DFT results

- Hf3S2SeTe3 in Cm, 2D sheet, 2-layer stack: TM electron work function 4.84 eV
- Ba6SSe5 in C2/m, Sb substituting for Se (site 2 of 3), 1 in 20: DFT (r2SCAN) a 8.092 Å, lattice constant b 14.09 Å, c 8.140 Å, average nearest-neighbor distance at the 6-coordinate dopant site 3.447 Å, relative change in volume per atom 0.962 %